| formula | space group | theory | result |
|---|---|---|---|
| MgCoSn4 | P4/mmm | r2SCAN meta-GGA | resistivity times mean free path along worst axis 20.1 ×10⁻¹⁶ Ω m² |
| Hf4C3N | R-3m | r2SCAN meta-GGA | resistivity times mean free path along worst axis 32.0 ×10⁻¹⁶ Ω m² |
| Ta2NbRu | P4/mmm | r2SCAN meta-GGA | resistivity times mean free path along worst axis 11.2 ×10⁻¹⁶ Ω m² |
| Fe3Pd4Cu2 | C2/m | r2SCAN meta-GGA | resistivity times mean free path along worst axis 15.8 ×10⁻¹⁶ Ω m²; spin polarisation of current 58 % |